Dy4Po3S4 (space group C2/m) was studied in r²SCAN+rVV10, where its nearest-neighbour Dy–S distance equals 2.67 Å, its nearest-neighbour spacing d(Po–Po) equals 3.01 Å and its nearest-neighbour Dy–Po distance equals 3.16 Å. Within r2SCAN, Au4In (space group P21/c) is found to have a nearest-neighbour spacing d(Au–Au) of 2.79 Å and a nearest-neighbour Au–In distance of 2.80 Å.